First-principles data

La$_2$O$_2$Bi$_2$Se$_3$S, isolated sheet
functional: DFT-PBE
remark: doubtful
electron affinity (EA): 4.33 eV